DFT results

HfZrSbAs (space group P-6m2, No. 187), (11-20) slab, 9.7 Å thin film by PET-OMat-S (machine-learned potential) => surface energy 1.30 J/m²
α-chromium metal, (311) slab, 3.8 Å thin film by PBEsol+SOC (remark: doubtful) => surface energy 3.61 J/m² [measured: Cr (Im-3m): mean surface energy 2.3 J/m² (solid-vapor, at the melting point)]
InGa4P4As (space group Cm), (010) surface, 5.9 Å film by r2SCAN+SOC (remark: doubtful: it includes the strain energy of another functional's geometry) => surface energy 0.85 J/m²
calcium zinc oxide Ca2ZnO3 (space group Immm, No. 71), (100) slab, 9.7 Å thin film by rigid-ion Morse (force field) => surface energy 1.43 J/m²
potassium chromium disulfide (KCrS2) (space group P-3m1, No. 164), (10-10) slab, 12.4 Å thin film by SCAN+rVV10 (remark: doubtful: it includes the strain energy of another functional's geometry) => surface energy 0.63 J/m²
Ni-Zn-Al compound Ni4ZnAl3 (space group P4/mmm, No. 123), (110) slab, 10.1 Å thin film by SevenNet-0 (machine-learned potential) => surface energy 1.19 J/m²
lanthanum iridium arsenide LaIrAs2 (space group R-3m, No. 166), (11-20) slab, 4.1 Å thin film by DFT-PBEsol => surface energy 1.16 J/m²
erbium manganese silicide ErMn2Si2 (space group I4/mmm, No. 139), (100) slab, 3.8 Å thin film by PET-OMat-S (machine-learned potential) => surface energy 1.93 J/m²